Computed values

Formula; Space group; Method; Theoretical band gap [eV]
hexagonal IrCoNb; P6_3/mmc, No. 194; DFT (r2SCAN); 0.0
monoclinic Rb2Te5; C2/m, No. 12; GW (G0W0 from r²SCAN); 1.0
trigonal Mg5O6H2; P-3m1, No. 164; hybrid DFT (HSE06); 6.0
KNiIrBr6; P312; r²SCAN+U+rVV10; 2.0